DFT results

- thermal PtSi ALD on PtSi(011) (Si termination, b < a < c) with Pt(acac)2 precursor followed by SiH3CH3 co-reactant, doses: 10 Pa for 2 s then 100 Pa for 10 s, with 5 s purges, acac: acetylacetonate: a mean-field microkinetic model on rev-vdW-DF2 (worse than guessing on published processes) (remark: this model missed its lab check; the model has no sink for the precursor's carbon, so any that stays limits growth; saturation is unsure, as dense layers rebuild the surface; no growth of PtSi, with solid SiO2 favoured; that may be false, as this functional puts deposition too far uphill; not yet steady) net growth per cycle (GPC) of Pt at 100 °C 0.00 atoms/nm², net growth per cycle (GPC) of Si at 100 °C 0.00 atoms/nm², net growth per cycle (GPC) of Pt at 400 °C 0.00 atoms/nm², net growth per cycle (GPC) of Si at 400 °C 0.00 atoms/nm²